monoclinic (P21/c) ZrO2 with Ga on 6.25% of the cation sites and compensating vacancies on 1.56% of the O sites, clamped to the polar phase's (001) plane at +1% biaxial strain, in its own lowest orientation, one quasi-random Zr30Ga2O63 cell by r2SCAN+rVV10 (remark: not checked against measurements) → shortest edge of the pseudocubic cell 5.101 Å, middle edge of the pseudocubic cell 5.181 Å, longest edge of the pseudocubic cell 5.314 Å
antipolar Pbca HfO2 co-doped with 6.25% La and 6.25% Gd on the cation sublattice and charge-compensated by 3.12% vacancies on the O sublattice, zero external stress, random alloy modelled by one Hf28La2Gd2O62 SQS by r2SCAN+rVV10 (remark: not checked against measurements) → shortest edge of the pseudocubic cell 5.106 Å, middle edge of the pseudocubic cell 5.118 Å, longest edge of the pseudocubic cell 5.235 Å
Nd-substituted m-phase HfO2 (P21/c) with a Nd cation fraction of 6.25% and a compensating O-vacancy fraction of 1.56%, in-plane lattice fixed to the polar phase's (111) plane at +2% biaxial strain, most stable orientation of this phase, one Hf30Nd2O63 special quasirandom structure by GGA-PBEsol (remark: not checked against measurements) → shortest edge of the pseudocubic cell 4.963 Å, middle edge of the pseudocubic cell 5.124 Å, longest edge of the pseudocubic cell 5.321 Å
In-substituted m-phase ZrO2 (P21/c) with an In cation fraction of 6.25% and a compensating O-vacancy fraction of 1.56%, in-plane lattice fixed to the polar phase's (001) plane at 0% biaxial strain, most stable orientation of this phase, one Zr30In2O63 special quasirandom structure by r2SCAN+rVV10 (remark: not checked against measurements) → shortest edge of the pseudocubic cell 5.069 Å, middle edge of the pseudocubic cell 5.269 Å, longest edge of the pseudocubic cell 5.290 Å
Ti-doped m-HfO2 (P21/c), 18.8 cat% Ti, zero external stress, random alloy modelled by one Hf26Ti6O64 SQS by HSE06 (remark: not checked against measurements) → shortest edge of the pseudocubic cell 5.074 Å, middle edge of the pseudocubic cell 5.117 Å, longest edge of the pseudocubic cell 5.280 Å
antipolar orthorhombic Pbca HfO2, at zero stress by r2SCAN+rVV10 → shortest edge of the pseudocubic cell 4.991 Å, middle edge of the pseudocubic cell 5.048 Å, longest edge of the pseudocubic cell 5.219 Å
B-doped tetragonal (P42/nmc) ZrO2 with B on 6.25% of cation sites and compensating vacancies on 1.56% of O sites, zero external stress, random alloy modelled by one Zr30B2O63 SQS by GGA-PBEsol (remark: not checked against measurements; the tetragonal cell is distorted, and is tetragonal only on average) → shortest edge of the pseudocubic cell 5.083 Å, middle edge of the pseudocubic cell 5.085 Å, longest edge of the pseudocubic cell 5.160 Å
Ti-doped m-ZrO2 (P21/c), 6.25 cat% Ti, in-plane lattice fixed to the polar phase's (001) plane at +1% biaxial strain, most stable orientation of this phase, one Zr30Ti2O64 special quasirandom structure by r²SCAN (remark: not checked against measurements) → shortest edge of the pseudocubic cell 5.103 Å, middle edge of the pseudocubic cell 5.248 Å, longest edge of the pseudocubic cell 5.341 Å
P42/nmc tetragonal HfO2 containing 12.5% gallium and 12.5% niobium on the metal sites, zero external stress, random alloy modelled by one Hf24Ga4Nb4O64 SQS by r2SCAN+rVV10 (remark: not checked against measurements; the tetragonal cell is distorted, and is tetragonal only on average) → shortest edge of the pseudocubic cell 5.005 Å, middle edge of the pseudocubic cell 5.016 Å, longest edge of the pseudocubic cell 5.263 Å
monoclinic (P21/c) HfO2 with Er on 6.25% of the cation sites and compensating vacancies on 1.56% of the O sites, clamped to the polar phase's (001) plane at +2% biaxial strain, in its own lowest orientation, one quasi-random Hf30Er2O63 cell by r2SCAN+rVV10 (remark: not checked against measurements) → shortest edge of the pseudocubic cell 5.132 Å, middle edge of the pseudocubic cell 5.143 Å, longest edge of the pseudocubic cell 5.349 Å
tetragonal Hf0.5Zr0.5O2:Si (P42/nmc, Si at 3.12% of cations), zero external stress, random alloy modelled by one Zr16Hf15SiO64 SQS by r2SCAN+rVV10 (remark: not checked against measurements) → shortest edge of the pseudocubic cell 5.056 Å, middle edge of the pseudocubic cell 5.058 Å, longest edge of the pseudocubic cell 5.185 Å
Al-doped tetragonal (P42/nmc) HfO2 with Al on 6.25% of cation sites and compensating vacancies on 1.56% of O sites, in-plane lattice fixed to the polar phase's (111) plane at -2% biaxial strain, most stable orientation of this phase, one Hf30Al2O63 special quasirandom structure by r²SCAN (remark: not checked against measurements; the tetragonal cell is distorted, and is tetragonal only on average) → shortest edge of the pseudocubic cell 5.044 Å, middle edge of the pseudocubic cell 5.056 Å, longest edge of the pseudocubic cell 5.186 Å
gallium–scandium co-doped tetragonal ZrO2 (P42/nmc), on 3.12% and 3.12% of cation sites respectively, with 1.56% of O sites vacant as compensation, zero external stress, random alloy modelled by one Zr30GaScO63 SQS by GGA-PBEsol (remark: not checked against measurements) → shortest edge of the pseudocubic cell 5.064 Å, middle edge of the pseudocubic cell 5.064 Å, longest edge of the pseudocubic cell 5.154 Å
Y:Hf0.5Zr0.5O2, monoclinic P21/c, with Y on 6.25% of cation sites, compensating V_O on 1.56% and uncompensated V_O on 3.12% of O sites, zero external stress, random alloy modelled by one Hf15Zr15Y2O61 SQS by GGA-PBEsol (remark: not checked against measurements; an electronic state is unsure) → shortest edge of the pseudocubic cell 5.136 Å, middle edge of the pseudocubic cell 5.200 Å, longest edge of the pseudocubic cell 5.291 Å
antipolar Pbca Hf0.5Zr0.5O2 co-doped with 12.5% Al and 6.25% Ce on the cation sublattice and charge-compensated by 3.12% vacancies on the O sublattice, zero external stress, random alloy modelled by one Hf13Zr13Al4Ce2O62 SQS by r²SCAN (remark: not checked against measurements) → shortest edge of the pseudocubic cell 5.029 Å, middle edge of the pseudocubic cell 5.072 Å, longest edge of the pseudocubic cell 5.215 Å
yttrium–scandium co-doped tetragonal ZrO2 (P42/nmc), on 6.25% and 6.25% of cation sites respectively, with 3.12% of O sites vacant as compensation, zero external stress, random alloy modelled by one Zr28Y2Sc2O62 SQS by r2SCAN+rVV10 (remark: not checked against measurements) → shortest edge of the pseudocubic cell 5.102 Å, middle edge of the pseudocubic cell 5.111 Å, longest edge of the pseudocubic cell 5.140 Å
antipolar orthorhombic (Pbca) Hf0.5Zr0.5O2 with Sc on 6.25% of the cation sites and compensating vacancies on 1.56% of the O sites, clamped to the polar phase's (111) plane at +3% biaxial strain, in its own lowest orientation, one quasi-random Hf15Zr15Sc2O63 cell by LDA (remark: not checked against measurements) → shortest edge of the pseudocubic cell 5.040 Å, middle edge of the pseudocubic cell 5.089 Å, longest edge of the pseudocubic cell 5.238 Å
charge-compensated Mg-doped HfO2, space group Pbcn (No. 60), 3.12% cation-site doping, 1.56% of O sites vacant, in-plane lattice fixed to the polar phase's (111) plane at +3% biaxial strain, most stable orientation of this phase, one Hf31MgO63 special quasirandom structure by GGA-PBEsol (remark: not checked against measurements) → shortest edge of the pseudocubic cell 5.009 Å, middle edge of the pseudocubic cell 5.195 Å, longest edge of the pseudocubic cell 5.554 Å
tetragonal (P42/nmc) HfO2 with Y on 6.25% of the cation sites and compensating vacancies on 1.56% of the O sites, with the dopants filling adjacent cation planes in turn, normal to the polar phase's c axis, stress-free, Hf30Y2O63 cell by HSE06 (remark: not checked against measurements; the tetragonal cell is distorted, and is tetragonal only on average) → shortest edge of the pseudocubic cell 5.088 Å, middle edge of the pseudocubic cell 5.095 Å, longest edge of the pseudocubic cell 5.160 Å
Mg-doped tetragonal (P42/nmc) Hf0.5Zr0.5O2 with Mg on 6.25% of cation sites and compensating vacancies on 3.12% of O sites, in-plane lattice fixed to the polar phase's (001) plane at 0% biaxial strain, most stable orientation of this phase, one Hf15Zr15Mg2O62 special quasirandom structure by GGA-PBEsol (remark: not checked against measurements; the tetragonal cell is distorted, and is tetragonal only on average) → shortest edge of the pseudocubic cell 5.040 Å, middle edge of the pseudocubic cell 5.055 Å, longest edge of the pseudocubic cell 5.214 Å
ZrO2 + 6.25 at.% Si (cation basis), orthorhombic Pbca, antipolar, in-plane lattice fixed to the polar phase's (001) plane at +3% biaxial strain, most stable orientation of this phase, one Zr30Si2O64 special quasirandom structure by GGA-PBEsol (remark: not checked against measurements) → shortest edge of the pseudocubic cell 4.884 Å, middle edge of the pseudocubic cell 5.189 Å, longest edge of the pseudocubic cell 5.449 Å
Y:HfO2, monoclinic P21/c, with Y on 6.25% of cation sites, compensating V_O on 1.56% and uncompensated V_O on 3.12% of O sites, zero external stress, random alloy modelled by one Hf30Y2O61 SQS by LDA (remark: not checked against measurements) → shortest edge of the pseudocubic cell 5.067 Å, middle edge of the pseudocubic cell 5.153 Å, longest edge of the pseudocubic cell 5.215 Å
Cr-doped tetragonal (P42/nmc) ZrO2 with Cr on 12.5% of cation sites and compensating vacancies on 3.12% of O sites, zero external stress, random alloy modelled by one Zr28Cr4O62 SQS by r²SCAN (remark: not checked against measurements; the tetragonal cell is distorted, and is tetragonal only on average) → shortest edge of the pseudocubic cell 5.070 Å, middle edge of the pseudocubic cell 5.107 Å, longest edge of the pseudocubic cell 5.145 Å
antipolar Pbca Hf0.5Zr0.5O2 co-doped with 6.25% La on the cation sublattice and 3.12% F on the anion sublattice, zero external stress, random alloy modelled by one Hf15Zr15La2O62F2 SQS by GGA-PBEsol (remark: not checked against measurements) → shortest edge of the pseudocubic cell 5.056 Å, middle edge of the pseudocubic cell 5.110 Å, longest edge of the pseudocubic cell 5.256 Å